{"compound": "TaHfN2", "space_group": "P6_3/mmc", "method": "GGA-PBEsol", "electron-phonon resistivity at 300 K [μΩ·cm]": 45.0}
{"compound": "LiNa2S3", "space_group": "Cm", "method": "AK13", "computed band gap [eV]": 2.97}
{"compound": "Zn5Ge", "space_group": "C2/m", "method": "vdW-DF3-opt1", "DOS near EF (about ±0.2 eV) [states/eV per atom]": 0.283}
{"compound": "Al4NP2As", "space_group": "Cm", "system": "on the lattice of Ga4NP2As", "method": "GW (G0W0 from r2SCAN)", "computed band gap [eV]": 1.34}
{"compound": "AlB2N2P", "space_group": "I-4m2", "system": "+3% uniaxial strain along [110]", "method": "GGA-PBEsol", "average volume per atom [Å3/atom]": 9.4}
{"compound": "AgLiGeO3", "space_group": "P2_12_12_1", "method": "SevenNet-0 (machine-learned potential)", "elastic-constant Debye temperature TD [K]": 305.9}
{"compound": "AlCuNi2", "space_group": "P4/mmm", "method": "HSE06", "DOS near EF (about ±0.2 eV) [states/eV per atom]": 0.176, "average electron speed at the Fermi level [10⁵ m/s]": 6.421, "G_Hill [GPa]": 78.91, "VRH-averaged elastic modulus E [GPa]": 205.7, "elastic stiffness coefficient c11 [GPa]": 257.9, "elastic stiffness coefficient c12 [GPa]": 104.8}
{"compound": "Mn2Fe2Ni", "space_group": "I4mm", "system": "+1% uniaxial strain along [001]", "method": "GGA-PBEsol", "remark": "doubtful", "frequency of the lowest Γ-point optical mode (negative values denote imaginary frequencies) [cm⁻¹]": 120.2}
{"compound": "TaP", "space_group": "I4_1md", "system": "-2.4% uniaxial strain along [110], other dimensions held", "method": "SG4", "frequency of the lowest Γ-point optical mode (negative values denote imaginary frequencies) [cm⁻¹]": 148.2}
{"compound": "Al4N3P", "space_group": "P3m1", "system": "at 3 GPa", "method": "r²SCAN", "average volume per atom [Å3/atom]": 12.2}
{"compound": "NiHf3N", "space_group": "Cmcm", "method": "HSE06", "formation energy from the elements [eV atom⁻¹]": -1.03}
{"compound": "ZnV5", "space_group": "Cmmm", "system": "on the lattice of V5Au", "method": "HSE06", "frequency of the lowest Γ-point optical mode (negative values denote imaginary frequencies) [cm⁻¹]": 131.2}
{"compound": "In4NPAs2", "space_group": "P3m1", "system": "+3% biaxial strain in the (10-10) plane", "method": "r²SCAN", "frequency of the lowest Γ-point optical mode (negative values denote imaginary frequencies) [cm⁻¹]": 36.55}
{"compound": "Sn2Ge4Si3C3", "space_group": "Cm", "method": "PBEsol+D3", "remark": "doubtful: it includes the strain energy of another functional's geometry", "ΔH_mix relative to Ge2SiC (P3m1) and Sn2SiC (P3m1) [meV/atom]": 7.981}
{"compound": "TiGeO4", "space_group": "I4_1/a", "method": "GGA-PBEsol", "static k value": 31.1}
{"compound": "BiIn2SbS4", "space_group": "P2/m", "method": "LDA", "G_Hill [GPa]": 25.61, "VRH-averaged elastic modulus E [GPa]": 65.86, "isotropic Poisson ratio (VRH)": 0.286, "speed of sound (longitudinal, polycrystalline) [km/s]": 3.746, "S-wave velocity of the polycrystalline material [km/s]": 2.051, "elastic-constant Debye temperature TD [K]": 237.8}